DFT results

| formula | space group | system | theory | remark | result | lab value |
|---|---|---|---|---|---|---|
| ordered Hf₀.₈₇₅Zr₀.₁₂₅N | P1̄, #2 | - | HSE06 | - | density of states N(E) averaged over approximately EF ± 0.4 eV 0.274 states/eV per atom | - |
| Y2Sc2In2O | I4/mmm | W substituting for Sc, 25% W | SCAN | doubtful: the average over energy may be far from the value at the Fermi level itself, and can even change the other way | density of states N(E) averaged over approximately EF ± 0.4 eV 0.540 states/eV per atom | - |
| LaCr6S8 | R-3 | neutral B interstitial, 30-atom cell | LDA | - | density of states N(E) averaged over approximately EF ± 0.4 eV 0.452 states/eV per atom | - |
| C1 N3 V2 W2 | Fmm2, #42 | - | LDA | - | density of states N(E) averaged over approximately EF ± 0.4 eV 0.304 states/eV per atom | - |
| La2 Sb1 Te3 | P4/nmm, #129 | - | r2SCAN | - | density of states N(E) averaged over approximately EF ± 0.4 eV 0.172 states/eV per atom | - |
| Ca1 Ni8 | I4/mmm, #139 | - | r2SCAN | - | density of states N(E) averaged over approximately EF ± 0.4 eV 1.100 states/eV per atom; DOS spin polarization near EF -73.44 %; largest local magnetic moment (spin contribution) 0.699 Bohr magnetons | - |
| Al9 Ca1 Sr4 | R3̄m, #166 | neutral calcium-on-strontium antisite (14-fold site), 28-atom cell | r²SCAN+D3(BJ) | - | density of states N(E) averaged over approximately EF ± 0.4 eV 0.411 states/eV per atom | - |
| Au1 Cu2 Pd3 Sn8 | Pm, #6 | - | r²SCAN+D3(BJ)-ATM | - | density of states N(E) averaged over approximately EF ± 0.4 eV 0.362 states/eV per atom | - |
| Ag1 In2 Ni3 | P6̄m2, #187 | zinc incorporated on the indium sublattice (6-fold site), 1 in 12 | HISS | - | density of states N(E) averaged over approximately EF ± 0.4 eV 0.403 states/eV per atom | - |
| Rh | Fm-3m | Al substituting for Rh, 1 in 27 | v2-sregTM | - | density of states N(E) averaged over approximately EF ± 0.4 eV 1.341 states/eV per atom | - |
| hexagonal TaB₂ | - | - | HSEsol | - | density of states N(E) averaged over approximately EF ± 0.4 eV 0.262 states/eV per atom | - |
| C3 Cu2 S3 | P1̄, #2 | ruthenium incorporated on the copper sublattice (site 2 of 3), 25% Ru | LDA | - | density of states N(E) averaged over approximately EF ± 0.4 eV 0.307 states/eV per atom | - |
| Al4 Au3 Ga1 La2 | C222, #21 | - | SCAN+rVV10 | - | density of states N(E) averaged over approximately EF ± 0.4 eV 0.424 states/eV per atom | - |
| Al1 Fe3 Hf2 | P6₃/mmc, #194 | molybdenum incorporated on the hafnium sublattice, 1 in 12 | PBEsol+SOC | - | density of states N(E) averaged over approximately EF ± 0.4 eV 0.722 states/eV per atom; total spin moment per cell 21.28 Bohr magnetons; largest local magnetic moment (spin contribution) 1.454 Bohr magnetons; highest atom-resolved orbital moment mL in absolute value 0.047 Bohr magnetons | - |
| CuAu-I-type PtMn | - | tungsten incorporated on the manganese sublattice, 1 in 16 | HSE06 | not the ground state | density of states N(E) averaged over approximately EF ± 0.4 eV 0.244 states/eV per atom; DOS spin polarization near EF -15.31 %; total spin moment per cell 67.33 Bohr magnetons; largest local magnetic moment (spin contribution) 4.361 Bohr magnetons | - |
| tetragonal Ta₅Si₃ | - | tin incorporated on the tantalum sublattice (11-fold site), 10% Sn | rev-vdW-DF2 | - | density of states N(E) averaged over approximately EF ± 0.4 eV 0.395 states/eV per atom | - |
| Au3 Pd1 Zr2 | P4mm, #99 | neutral zirconium-on-gold antisite (next to 5 Au and 5 Zr), 24-atom cell | WC | - | density of states N(E) averaged over approximately EF ± 0.4 eV 0.680 states/eV per atom | - |
| Al1 Mn1 | P4/mmm, #123 | - | HSE06 | - | density of states N(E) averaged over approximately EF ± 0.4 eV 0.364 states/eV per atom; DOS spin polarization near EF -44.99 %; largest local magnetic moment (spin contribution) 3.905 Bohr magnetons | Al1 Mn1 (τ, P4/mmm): ordered moment = 1.94 μB (for Mn) |
| Ag2 Sr3 | R3̄, #148 | - | PBEsol | - | density of states N(E) averaged over approximately EF ± 0.4 eV 0.738 states/eV per atom | - |
| Te1 Zr1 | P6̄m2, #187 | selenium incorporated on the tellurium sublattice, 1 in 18 | SOGGA11 | - | density of states N(E) averaged over approximately EF ± 0.4 eV 0.314 states/eV per atom | - |
| Cu2RhSe4 | P2/m | P substituting for Se (next to 2 Cu and 2 Rh), 1 in 16 | HSE06 | - | density of states N(E) averaged over approximately EF ± 0.4 eV 0.279 states/eV per atom | - |
| Ti2W4CN5 | P3m1 | neutral Ti vacancy (next to 6 N), 48-atom cell | HSE06 | - | density of states N(E) averaged over approximately EF ± 0.4 eV 0.327 states/eV per atom | - |
| Ag9PdCu6 | Pm | close pair | r2SCAN | - | density of states N(E) averaged over approximately EF ± 0.4 eV 0.270 states/eV per atom; pair interaction energy (negative = attractive) 0.145 eV | - |
| ordered Hf₀.₂₅Zr₀.₇₅Bi | Pmmn, #59 | - | BEEF-vdW | - | density of states N(E) averaged over approximately EF ± 0.4 eV 0.610 states/eV per atom | - |